First-principles data

At the r2SCAN level, the (001) facet of CaIrZn₂ (#63) (outermost layer Zn, subsurface CaIr) shows a surface energy γ of 1.0 J m⁻².
At the HSE06 level, selenium at the iodine position (SeI) in ScI₃ (scandium(III) iodide) (#148) shows a (0/1+) defect level above the top of the valence band of 0.67 eV, a (0/1+) defect level below the bottom of the conduction band of 2.37 eV, a (1−/0) defect level above the top of the valence band of 0.99 eV and a (1−/0) defect level below the bottom of the conduction band of 2.05 eV.